We ran r2SCAN on Lu4 S4 Te3 in C2/m, no. 12 and found that its mean distance from S to its 4 nearest neighbours is 2.676 Å.
When Ni10Al2SeS3 in Amm2 is calculated with r²SCAN+rVV10, the mean distance from S to its 4 nearest neighbours is 2.176 Å.
When Ag2In2Se3S in Pc is calculated with HSE06, the mean distance from S to its 4 nearest neighbours is 2.525 Å and the mean distance from Se to its 4 nearest neighbours is 2.642 Å.
When Cd1 Cu2 S1 Si1 Te3 in Pc, no. 7 is calculated with HSE06, the mean distance from S to its 4 nearest neighbours is 2.363 Å and the mean distance from Te to its 4 nearest neighbours is 2.643 Å.
When Li2 Mg1 S3 Se1 Si1 in Cm, no. 8 is calculated with PBEsol, the mean distance from S to its 4 nearest neighbours is 2.351 Å and the mean distance from Se to its 4 nearest neighbours is 2.460 Å.
When Cr2 Ge1 S5 Se1 V1 in P1, no. 1 is calculated with PBEsol, the mean distance from S to its 4 nearest neighbours is 2.415 Å.
We ran r2SCAN on Cu2Al2Se2TeS in P1 and found that its mean distance from S to its 4 nearest neighbours is 2.298 Å.
When Mg4Zn2Cd2TeSSe6 in Cm is calculated with r2SCAN, the mean distance from S to its 4 nearest neighbours is 2.453 Å and the mean distance from Te to its 4 nearest neighbours is 2.731 Å.